rev-vdW-DF2 gives adsorbed Al(N(CH3)2) fragment on the mixed Al–Ni-terminated (110) facet of NiAl a minimum adsorbate–surface Al–Ni distance of 2.35 Å, a minimum Al-Al bond length between adsorbate and surface of 2.79 Å, a length of the Al–N bond in the adsorbed state of 1.78 Å and a length of the C–N bond in the adsorbed state of 1.45 Å.
rev-vdW-DF2 predicts that the adsorption system AlH(N(CH3)3) on nickel (111) (remark: some starts fell apart, so it may be short-lived) has a minimum adsorbate–surface Al–Ni distance of 2.25 Å, a minimum adsorbate–surface H–Ni distance of 1.56 Å, a length of the Al–N bond in the adsorbed state of 2.01 Å, a length of the C–N bond in the adsorbed state of 1.49 Å and a length of the Al–H bond in the adsorbed state of 1.88 Å.